Computed values

monoclinic ZrO2 (P21/c), N on O's site next to Y on Zr's site, charge +3, spin 1/2, on the O site with 3 Zr at a mean 2.09 Å, about C1 symmetry, nucleus: O with 1 N at 1.36 Å and 3 Zr at 2.26 to 2.41 Å, 1.36 Å from the atom with the most spin
functional: DD-PBE0 on HSE06 geometries
Fermi contact hyperfine coupling a_iso of ¹⁷O: -12.4 MHz
¹⁷O anisotropic HFCC A_aniso (A∥ = A_iso + 2A_aniso): -22.4 MHz
electric quadrupole interaction constant eQV_zz/h of O-17: -12.2 MHz
site spin magnetisation (Voronoi-cell integration): 0.117 electrons

(001)-oriented tetragonal P4mm BaTiO3 sandwiched between SrO-terminated SrRuO3(001) (bottom) and Pt(001) (top), with the electrodes shorted, slab of 17 cation planes, TiO2-terminated, cubic perovskite SrRuO3 and fcc Pt strained to fit the film, sharp single-domain model, P directed toward the bottom interface
functional: r2SCAN+rVV10
remark: not checked against measurements
out-of-plane lattice strain in the center of the film relative to bulk under the same in-plane strain: -0.1 %
bulk-averaged out-of-plane polar cation–anion offset Δz_bulk: 0.14 angstrom

amorphous ternary oxide containing indium and gallium in a mole ratio of 2 to 1, O atom (bonded to 3 In; to 4 In without the defect; 2.99 Å from the defect) at interstitial H (charge -1; as a hydroxyl; nearest metals In at 2.6 Å, In at 2.6 Å, In at 2.8 Å, In at 2.9 Å and In at 3.3 Å)
functional: LAK on r2SCAN geometries
remark: such values missed their lab check; a learned potential made the glass; metals trap two of the electrons, and in HSE06 such forms are almost never as stable as charge +1
¹⁷O quadrupolar coupling constant C_Q: 2.24 MHz

Bi3SbTe6 (R-3m), carbon interstitial (C_i), ordered phase of the alloy
functional: HSE
remark: a lower state may be missing; spin-orbit coupling matters here, and is left out; this method missed its lab check
(+/2-) charge transition level above the VBM: 0.25 eV
(+/2-) charge transition level below the CBM: 0.47 eV

HfZrO4 (Pc), Pt on Hf's site, polar orthorhombic phase, Hf and Zr in alternate (001) planes, charge -1, spin 1/2, about C1 symmetry, nucleus: Pt with 5 O at 2.02 to 2.20 Å, part of the defect and with the most spin
functional: r2SCAN on HSE06 geometries
remark: transition-metal guests' couplings missed their lab check; the orbital term is left out, and may be large; in a test radical the isotropic part was over 25% off the all-electron value
anisotropic ¹⁹⁵Pt hyperfine coupling constant b (A∥ = a + 2b): 202 MHz

AlH(CH3)2(ad) → Al(CH3)2(ad) + H(ad) on Al/Rh-terminated RhAl(110) precovered with CH3 at 7.9 × 10¹⁴ cm⁻², simulation cell of 1.01 nm² in the surface plane
functional: harmonic transition-state theory on rev-vdW-DF2
remark: this method missed its lab check on clean surfaces' barriers; the surface itself rearranges; the layer rearranges into a higher form than its reference, and a lower one may exist
200 °C forward rate constant, log10(k/s⁻¹): 7.5
300 °C forward rate constant, log10(k/s⁻¹): 8.0
400 °C forward rate constant, log10(k/s⁻¹): 8.4
log₁₀(k_−1/s⁻¹), reverse step, per site with θ = 1 for each reacting adsorbate, T = 300 °C: 7.4

Si3H8 adsorbed on a silicon-terminated Mo3Si(110) slab precovered with 14.8 fluorine atoms per nm², simulation cell of 1.35 nm² in the surface plane
functional: rev-vdW-DF2
remark: this method missed its lab check on clean surfaces; the surface itself rearranges; the layer rearranges into a lower form than its reference; it may split as it lands; may include a further rebuilding of the surface; it binds differently on the clean surface
adsorption energy relative to that on the clean surface (positive = destabilized): 1.77 eV

Si(100)-(2×1), with one F on each dimer atom, Ti atom (in C6H18N3Ti; bonded to 3 N, and to F of the surface) of reacted Ti(NMe2)4 (split into C6H18FN3Ti (with F from the slab, with no bond to the surface) and C2H6N (on Si)), coverage 0.85 per nm²
functional: HSE06 ΔSCF on r2SCAN+rVV10 geometries
remark: its lab check passed, but had no case like this; its calibration, in a metal, may not carry over; other products may be lower; less sure for a transition metal in a compound
Ti 2p3/2 core-level binding energy (CLBE, from the surface's pre-adsorption vacuum level, aligned to one measured peak): 461.76 eV

clean Ru(0001) surface, gain peak (mostly the C-O stretch of CO bonded to W; the lower in wavenumber of 2 such) in the infrared difference spectrum (after less before, reacting groups only, field normal to the surface, 20 cm-1 line width) of the step W(CO)6 → W(CO)5* + CO*, lateral cell size 1.0 nm²
functional: r2SCAN+rVV10
remark: not checked against measurements; the product may have lower forms
IR intensity gain per cell, expressed as a single line of equal peak height: 15 km/mol

amorphous phase of In-Ga-Zn-O with 2:1:3 cation stoichiometry, In atom (with a share of the trapped electrons; neighbours O at 2.20, 2.23, 2.26 and 2.45 Å; nearest metal Zn at 2.65 Å; 3.23 Å from the defect) at interstitial H (charge -1; as a hydroxyl; nearest metals Zn at 2.5 Å, Zn at 2.6 Å, In at 2.8 Å, Ga at 3.0 Å and In at 3.2 Å)
functional: r²SCAN
remark: a learned potential made the glass; it may ionize in a larger cell; metals trap two of the electrons, and in HSE06 such forms are almost never as stable as charge +1; includes a lasting rearrangement of the glass
excess s-electron population in the atomic sphere over that of the same atom in the absence of the defect: 0.22

aqueous Si-Si bond oxidation reaction SiF3-SiH2OH + H2O2 (cluster model of silicon), microsolvated by 3 additional H2O, c(etchant) = 1 mol/L, oxidation in multiple steps
functional: LC-ωPBE-D3(BJ)/SMD//B3LYP-D4
remark: this method missed its lab check; the change with temperature is unreliable
log10 of the Eyring rate constant per bond (s⁻¹) at 80 °C and 1 M etchant: 1.1

a free-standing (-111) film of 6 cation layers cut from monoclinic (P21/c) ZrO2, bare, doped with 1 Nb for Zr and 1 N for O per 44 Å² cell, dopants in the middle layers
functional: r2SCAN+rVV10
remark: not checked against measurements; the k-mesh can miss a band edge
ionization energy of the surface with the higher vacuum level: 6.85 eV
ionization energy (IE) on the side with the lower vacuum energy: 6.79 eV
EEA on the high-vacuum-level side of the film: 3.35 eV
electron affinity of the surface with the lower vacuum level: 3.29 eV
computed VBM–CBM gap (counting any surface states): 3.49 eV

splitting of surface-bound SiHCl3 into surface-bound SiHCl2 and Cl on the Co/Si-terminated (100) face of CoSi already carrying 13.7 adsorbed silicon atoms per square nanometer, simulation cell of 1.17 nm² in the surface plane
functional: RPBE//rev-vdW-DF2
remark: the saddle is mainly another motion than the bond's breaking; it binds differently on the clean surface
transition-state destabilisation relative to the clean surface, both energies referenced to the gas (positive = less stable): 1.07 eV

SiHCl3* scission to SiHCl2* + Cl* on Si-terminated RhSi (011) (MnP structure type, axis convention b < a < c) precovered by 10.1 F nm⁻², simulation cell of 1.58 nm² in the surface plane
functional: harmonic transition-state theory on r2SCAN+rVV10//rev-vdW-DF2
remark: the same calculation in rev-vdW-DF2 missed its lab check on clean surfaces' barriers; the surface itself rearranges; the layer rearranges into a lower form than its reference; the layer has a lower arrangement that the search missed; counts from the reactant's rearranged layer; the top may be too high, as its layer is in a higher form than the reactant's; may include a further rebuilding of the surface
200 °C forward rate constant, log10(k/s⁻¹): -9.3
300 °C forward rate constant, log10(k/s⁻¹): -5.6
400 °C forward rate constant, log10(k/s⁻¹): -3.0

Ga monomer on bare GaAs(110)
functional: transition-state theory on PBEsol with r2SCAN+rVV10's prefactor
remark: the same calculation in r2SCAN+rVV10 missed its lab check on barriers
adatom hop rate per path along the easy diffusion direction at 25 °C: 1.8e+08 s⁻¹
adatom hop rate per path along the easy diffusion direction at 100 °C: 1.1e+09 s⁻¹
adatom hop rate per path along the easy diffusion direction at 250 °C: 9.2e+09 s⁻¹
adatom hop rate per path along the easy diffusion direction at 400 °C: 2.9e+10 s⁻¹

a stack of MoS2, WS2 and WS2 (bottom to top) in AbA CaC BcB stacking, sites lettered from the bottom, anions in capitals, strained to a common lattice
functional: rev-vdW-DF2
remark: not checked against measurements; this method probably binds layers somewhat too strongly
interlayer binding energy per interface: 22.48 meV/Å^2

luzonite Ga3AlAs4 (P-43m), Pt on Ga's site, an ordered alloy
functional: r²SCAN
remark: this charge state isn't settled
Bader charge on Pt for defect charge state q = +1: -0.32 e
Bader charge on Pt for defect charge state q = 0: -0.33 e
Bader charge on Pt for defect charge state q = -1: -0.37 e

all-amorphous Al2O3-on-InGaZnO4 stack, O atom (bonded to 1 H at 0.96 Å, 1 Zn at 2.01 Å and 2 In at 2.21 to 2.46 Å; bonded to the added H; 2.0 Å into the amorphous InGaZnO4 from the interface) at an O vacancy with added H (charge +3; 1.6 Å into the amorphous InGaZnO4 from the interface) in a stack
functional: PBEsol ΔSCF on HSE06 geometries
remark: atoms' shifts narrowly missed their lab check; one small model of the interface; includes a wider rearrangement of the stack; an unsure alignment; atoms move off their sites; the passivant doesn't stay bonded at the defect
O 1s binding energy shift relative to the average inside the defect-free amorphous InGaZnO4: 2.58 eV
O 1s initial-state shift with respect to the average binding energy in the interior of the amorphous InGaZnO4 without the defect: 1.85 eV
core-hole relaxation contribution to the O 1s chemical shift vs. the defect-free a-InGaZnO4 interior average: 0.73 eV

OCH3-functionalized α-cristobalite SiO2(101) (4.9 groups/nm²), surface O atom (bonded to Si, and to Al of the adsorbate; 1.5 Å below the adsorbate-free surface's top heavy atom) beside reacted AlCl3 (split into AlCl2 (on O) and CH3Cl (with CH3 from the slab, with no bond to the surface)), adsorbate coverage of 0.61 per nm²
functional: PBEsol ΔSCF on r2SCAN+rVV10 geometries
remark: its lab check passed, but had no case like this; other products may be lower
O 1s core-level binding energy (CLBE, from the surface's pre-adsorption vacuum level, aligned to one measured peak): 536.03 eV
O 1s core-level shift with respect to the substrate line: -0.83 eV

bare Co(0001), Ru atom (bonded to 6 C, and to 4 Co of the surface) of intact adsorbed RuCp2, coverage 1.19 per nm²
functional: r2SCAN on r2SCAN+rVV10 geometries
remark: partly dissociated, with a bond stretched by over 18%; at best metastable, as a reacted form is lower
Bader charge on Ru in the ground state: 0.28 e
Bader charge of Ru with the core hole (hole charge included): -0.03 e
ground-state μ_spin(Ru): 0.37 μ_B
local spin magnetic moment on Ru in the core-hole state: 0.35 μ_B
Bader electron gain ΔN of the adsorbate in response to core ionization (overestimates the transferred charge): 1.14

sapphire (aluminum oxide), pair made of silicon replacing aluminum and magnesium replacing aluminum (SiAl–MgAl), charge -1, spin 1/2, about C1 symmetry, nucleus: Mg with 6 O at 1.94 to 2.09 Å, part of the defect, 3.11 Å from the atom with the most spin
functional: DD-PBE0 on HSE06 geometries
remark: this charge is never the stable one
²⁵Mg quadrupolar coupling constant CQ: 3.53 MHz
site spin magnetisation (Voronoi-cell integration): 0.001 electrons

amorphous phase of In-Ga-Zn-O with 10:1:1 cation stoichiometry, O atom (bonded to 3 In at 2.07 to 2.15 Å), melt-quench model no. 5, without defects
functional: LAK on r2SCAN geometries
remark: such values missed their lab check; a learned potential made the glass
¹⁷O quadrupolar coupling constant C_Q: 4.59 MHz

amorphous In-Zn oxide (In:Zn = 1:2), In atom (bonded to 6 O; 2.59 Å from the defect) at an O vacancy holding two H (charge +2; as one H on metal and a hydroxyl; the missing O was bonded to 2 In and 2 Zn; nearest metals Zn at 1.9 Å, In at 2.4 Å, Zn at 2.7 Å, In at 2.7 Å and Zn at 3.1 Å)
functional: r²SCAN
remark: not checked against measurements; a learned potential made the glass; without the cell's charged background, about 0.2 eV higher per unit of positive charge; with the core hole its sign may differ
initial-state In 1s binding energy relative to the average for indium in the defect-free film: 0.08 eV
initial-state indium 1s core-electron binding energy minus that of the same atom without the defect: 0.21 eV

gold (Au) (Fm-3m), carbon interstitial (C_i), lowest-energy site, C coordinated by 4 Au, relative to C in diamond
functional: r2SCAN+rVV10 on rescaled r2SCAN geometries
remark: the same calculation in r2SCAN missed its lab check on heats of solution
solution energy without ZPE correction: 4.32 eV

alpha-germanium, pair made of the fluorine interstitial and a single vacancy (F_i–V_Ge), at the measured lattice, charge -1, spin 1, about Cs symmetry, nucleus: Ge with 4 Ge at 2.45 to 2.48 Å, 6.68 Å from the atom with the most spin, mean of 2 alike
functional: PBEsol on HSE06 geometries
remark: the ground state is unsure; probably depends on the cell's size; not a gapped ground state in this method
site spin magnetisation (Voronoi-cell integration): 0.020 electrons

bare amorphous InGaZnO4, C atom (bonded to H and 2 C; one of 5 alike) of intact adsorbed aniline, coverage 0.86 per nm²
functional: r2SCAN ΔSCF on r2SCAN+rVV10 geometries
remark: not checked against measurements; one small patch, and a learned potential made the glass
C 1s core-level shift (CLS) vs. C bonded to H and 2 C in gas-phase aniline, averaged over 5 such atoms: 0.91 eV
initial-state part of the C 1s shift (relative to C bonded to H and 2 C in gaseous aniline, a mean over 5 such atoms): 1.98 eV
final-state (screening) part of the C 1s shift (relative to C bonded to H and 2 C in gaseous aniline, a mean over 5 such atoms): -1.07 eV

ScF3(100) at its fivefold site, ligand transfer F* + AlCl2(CH3) → Cl* + AlFCl(CH3), which hands Cl to a top Sc atom (originally bonded to 5 F), 1.62 nm² cell
functional: HSE06-D3(BJ)//r2SCAN+rVV10
remark: not checked against measurements
adsorption energy E_ads prior to reaction, with negative values for exothermic adsorption: -2.83 eV
reaction energy ΔE = E(separated products) − E(separated reactants): -0.12 eV

B diffusion along the Σ17 (530)[001] symmetric tilt grain boundary in bcc W
functional: RPBE
remark: the same calculation in r2SCAN missed its lab check
Q along [001] (formation + migration): 2.55 eV
Q along [3-50] (formation + migration): 2.80 eV
activation energy difference relative to bulk diffusion, along the easiest direction: 0.99 eV
ΔQ + E_seg for the direction of lowest activation energy, with ΔQ = Qgb − Q_bulk: -2.62 eV

Mo(CO)6 adsorbed on the Mo(321) surface precovered with 10.8 × 10^14 NH/cm², simulation cell of 1.67 nm² in the surface plane
functional: RPBE//rev-vdW-DF2
remark: the same calculation in rev-vdW-DF2 missed its lab check on clean surfaces
adsorption energy E_ads (negative = bound): 0.14 eV

clean wz-ZnO(10-10) surface, F atom (bonded to 3 Zn of the surface) of the adsorbed product of the step WF5* → WF4* + F* (earlier: WF6 dissociates at its bond to F), adsorbate coverage of 0.75 per nm²
functional: r2SCAN ΔSCF on r2SCAN+rVV10 geometries
remark: not checked against measurements; the product may have lower forms
F 1s binding energy shift relative to F bonded to W in gas-phase WF6: -3.17 eV
ΔBE_initial(F 1s) vs. F bonded to W in WF6(g): -1.67 eV
core-hole screening part of the F 1s CLS relative to F bonded to W in an isolated WF6 molecule: -1.50 eV

zirconium nitride (ZrN) (Fm-3m), randomly placed Cu atoms on Zr sites, 6% of Zr sites, equivalent to 2.9 per 100 total lattice sites
functional: GGA-PBEsol
RMS atomic displacement from lattice sites: 0.12 angstrom
ε₁,max over all cells, relative to the perfect crystal at equal volume, ±2 points: 0.2 %

gaseous Cr(C6H6)(CO)3, name: (benzene)tricarbonylchromium
functional: PBE0-D3(BJ)//ωB97X-D3(BJ)
remark: not checked against measurements; the double hybrid and the other functionals disagree; the ion is at best metastable; a dipole-bound anion wouldn't show in this basis
adiabatic electron affinity EA_ad: 0.22 eV